Simulation summary

Calculations on a N–Al defect pair (N<sub>O</sub>–Al<sub>La</sub>) in hexagonal La<sub>2</sub>O<sub>3</sub> (charge state +4, 4-fold coordinated O site, C1 symmetry) with r2SCAN yield an interatomic distance d_N–O from the defect N, averaged over 2 adjacent O atoms of 1.353 Å, an interatomic distance d_Al–O from the defect Al, averaged over 3 adjacent O atoms of 1.763 Å and a total spin moment m<sub>spin</sub> of 1 μ_B.